When near-interface In_As in the HfO2/In-terminated InAs(001) system (5.0 Å into the InAs from interface 2, the lower cation-terminated (001) face of InAs against HfO2, at a site bonded to 4 In) is calculated with HSE06 (remark: one site in one model; this method missed its lab check), the isotropic 115In hyperfine parameter at the most spin-polarized atom in charge state +3 is -349.5 MHz.